DFT results

formula  space group  theory  result
MgBaS2  P2_12_12_1, no. 19  HSE06  calculated smallest direct gap 4.24 eV
magnesium hafnate (MgHfO3)  R-3, no. 148  r2SCAN0  calculated smallest direct gap 7.96 eV; ρ 7.36 g/cm³; E_hull (compound itself excluded from the hull) 69 meV per atom
AlBaSiH  P3m1, no. 156  r2SCANh  calculated smallest direct gap 1.79 eV; ρ 3.80 g/cm³; E_hull (compound itself excluded from the hull) -76 meV per atom
SnAcAlBr8  I-4, no. 82  HSE06  calculated smallest direct gap 3.98 eV